Crystal; Symmetry; Case; Functional; Remark; Result
CuBr2; C2/m; -; RPBE//rev-vdW-DF2; "not checked against measurements; has imaginary modes; open d shells are described poorly without a U"; ΔHf(298 K) from Cu(s) and Br₂(g, 1 bar), harmonic approximation -0.269 eV/atom
free-standing α-Al₂O₃ in the corundum structure (R3̄c, (011̄2) slab, thickness = 8 cation layers); -; H₂O adsorbed on both surfaces at 3 per 24 Å² each, indexed to lattice parameters 4.8, 4.8 and 13.0 Å; one-shot HSE06 on r2SCAN+rVV10 orbitals and geometries; "not checked against measurements; some molecules are loosely bound and turn easily; sensitive to the arrangement of H"; IP − IP_bare (each from the bulk valence band edge and averaged over both faces) -1.00 eV
the gas-phase reaction Mo(tBu)F5 → MoF5 + tBu; -; -; PBE0-D3(BJ); -; "interatomic distance from molybdenum to the carbon atom of the leaving ligand in the reactant 2.198 angstrom; total bond order to the leaving ligand (Wiberg-Mayer analysis) 0.76; relaxed force constant of the cleaved bond, before cleavage 159 N/m; Bader fragment charge of the leaving ligand before dissociation 0.07 e; De to unrelaxed fragments 212 kJ/mol"
3-layer stack of InSe in AbbA CaaC AccA stacking; -; sites labeled bottom to top, uppercase for anions and lowercase for cations; rev-vdW-DF2 with spin-orbit coupling; not checked against measurements; "valence band edge Ev relative to the upper vacuum level (at fractional position 0.15 along the line from Γ to K) -5.685 eV; fraction of the VBM state localized on layer 1 from the bottom 29 %; fraction of the VBM state localized on layer 2 from the bottom 47 %; fraction of the VBM state localized on layer 3 from the bottom 24 %; conduction band edge at Γ with respect to the vacuum level above the slab -4.967 eV; layer-projected weight of the conduction band minimum (CBM) on layer 1 from the bottom 34 %"
otherwise bare Si(001)-(2×1); -; "reaction SnH2* → SnH* + H* (decomposition of an adsorbed fragment; the group's H moves to a surface Si atom that is two bonds from its site) bridging the two atoms of one dimer (Si and Si), in-plane supercell area 2.36 nm²"; transition-state theory on rev-vdW-DF2//r2SCAN+rVV10; "r2SCAN+rVV10 missed its lab check on barriers; the path was followed in a higher electronic state"; "log10 of the rate coefficient for crossing the barrier, in s⁻¹, at 400 °C 9.8; log10 of the rate coefficient for crossing the barrier, in s⁻¹, at 600 °C 10.5; log10 of the rate coefficient for crossing the barrier, in s⁻¹, at 800 °C 10.9; log10 of the rate coefficient for crossing the barrier, in s⁻¹, at 1000 °C 11.2"
three-step thermal ALD of Rh on the Rh(111) surface with sequential [RhCl(PF₃)₂]2, HI and H₂ exposures; -; doses: 10 Pa for 2 s then 100 Pa for 10 s then 100 Pa for 10 s, with 5 s purges; a mean-field microkinetic model on rev-vdW-DF2 (worse than guessing on published processes); "this model missed its lab check; by-products leave only because the model's crowding weakens their binding; near this end, growth may be false, as it's under a layer whose volatility is assumed"; ALD window lower temperature limit, 50–400 °C scan 50 °C
isolated He⁰–Si⁰ atom pair; -; lowest state found, E(AB) − E(A) − E(B); scalar-relativistic r2SCAN; not checked against measurements; "interaction energy ΔE_int at 2 Å 0.242 eV; interaction energy ΔE_int at 2.2 Å 0.127 eV; interaction energy ΔE_int at 2.4 Å 0.064 eV; interaction energy ΔE_int at 2.6 Å 0.030 eV"
Ga–N bond-breaking reaction of the GaN model cluster Ga(OH)₂(H₂O)-NHGa(OH)₂(H₂O) with HO₂⁻ (O–O bond retained) in water; -; 3 extra explicit H2O, [etchant] = 1 M, incoming ligand coordinates to the metal first; r2SCAN-D4/SMD//B3LYP-D4; "this method missed its lab check; includes the metal's uptake of water; the metal may hold too few waters; forms with a further bridge, which can be much lower, were left out"; "free energy of the pre-reaction complex with respect to the isolated reactants at 25 °C -56.1 kJ/mol; Gibbs free energy difference ΔG at 25 °C of transition state 1 (Ga-O formation accompanied by H transfer) with respect to the sum of the isolated reactants -27.3 kJ/mol; free energy at 25 °C of the intermediate with the bond unbroken and a new non-aqua ligand on the metal centre, relative to the isolated reactants -51.6 kJ/mol; ΔG‡(TS2) with respect to the separated reactants for Ga–N bond scission at 25 °C 9.8 kJ/mol; G(product complex) − G(separated reactants) at 25 °C -61.8 kJ/mol"
AlN(0001), with NH2 on three in four of the top Al atoms and NH3 on the rest; -; "surface N atom (bonded to 3 H; 2.8 Å above the adsorbate-free surface's top heavy atom) beside reacted HF (split into F (on Al) and H (on N)), coverage 1.00 per nm²"; HSE06 ΔSCF on r2SCAN+rVV10 geometries; "its lab check passed, but had no case like this; the slab has an unscreened polarization field; the slab's own field lowers the top's lines by roughly 0.55 eV against the substrate's; other products may be lower"; "N 1s binding energy (referenced to the vacuum level of the adsorbate-free surface, calibrated to one measured line) 403.77 eV; ΔEB(N 1s) relative to the substrate line 3.01 eV"
amorphous SiO₂ bearing 4.1 OH groups per square nanometer; -; "Cl atom (bonded to Al; accepting an H bond from O; one of 2 alike) of intact adsorbed AlMeCl2, coverage 0.69 × 10¹⁴ cm⁻²"; r2SCAN ΔSCF on r2SCAN+rVV10 geometries; "not checked against measurements; one small patch, and a learned potential made the glass; the surface is metastable, as it has a lower form"; "core-level Cl 2p3/2 binding-energy shift (relative to Cl bonded to Al in gaseous AlMeCl2) -1.07 eV; initial-state part of the Cl 2p3/2 shift (relative to Cl bonded to Al in gaseous AlMeCl2) -0.45 eV; final-state (screening) part of the Cl 2p3/2 shift (relative to Cl bonded to Al in gaseous AlMeCl2) -0.62 eV"
gas-phase dissociative electron attachment e⁻ + SiHEt2 → SiHEt⁻ + C2H5; -; -; ωB97M-V//ωB97X-D3(BJ); not checked against measurements; thermochemical onset at 0 K 1.77 eV
Σ3 [11̄0](112) symmetric tilt grain boundary in RuAl of CsCl type, doped with B on an interstitial site; -; Γ = 1/0.87 atoms/nm²; r2SCAN meta-GGA; "not checked against measurements; the host has moments that may be an artifact"; "Rice-Wang embrittlement energy per solute atom, signed negative for embrittlers and positive for cohesion enhancers, solute at its lowest-energy site on either fracture surface -0.42 eV; change in ideal work of separation per area, solute in its most stable free-surface site on either side -0.08 J/m^2; E(solute at its most stable site on either fracture surface) − E(solute on an interstitial site in bulk RuAl) -1.77 eV"
K adsorbed on free-standing monolayer 1T-SnS₂; -; -; HSE06 hybrid DFT; such sites, shapes and spins missed their lab check; "height of the K atom above the outermost atomic plane (q = -1) 2.12 angstrom; atomic charge of K by Bader partitioning, total charge -1 0.88 e"
hydroxylated monoclinic HfO₂(001) surface with a bridging OH density of 7.6 nm⁻²; -; "reaction O-H* + O-MoO2Cl* → (O)2MoO2* + HCl (later ligand exchange; following O-H* + MoO2Cl2 → O-MoO2Cl* + HCl; the grafted Mo is bonded to two O and one OH of the surface), in-plane supercell area 1.06 nm²"; r2SCAN+rVV10; the saddle covers only part of the step; "d(H–Cl) at the TS (bond formed) 2.77 angstrom; TS bond length of the O–H bond that is cleaved 0.97 angstrom; TS bond length of the Mo–Cl bond that is cleaved 3.21 angstrom; lower bound on the magnitude of the imaginary frequency at the transition state 105 1/cm"
isolated Ar⁰–Os⁰ atom pair; -; unrestricted formalism, lowest electronic state obtained; scalar-relativistic r2SCAN; -; "mean-square total spin ⟨S²⟩ at a distance of 1.3 Å 2.01; mean-square total spin ⟨S²⟩ at a distance of 1.4 Å 2.02; mean-square total spin ⟨S²⟩ at a distance of 1.5 Å 2.02; mean-square total spin ⟨S²⟩ at a distance of 1.6 Å 2.01; mean-square total spin ⟨S²⟩ at a distance of 1.8 Å 2.07; mean-square total spin ⟨S²⟩ at a distance of 2 Å 6.01"
reaction CH4* → CH3* + H* on Al/Ni-terminated NiAl(110) precovered with 8.5 CH3 per nm²; -; slab cell with a surface area of 0.94 nm²; optB88-vdW//rev-vdW-DF2; not checked against measurements; energy change of the surface reaction, each species adsorbed on its own 1.61 eV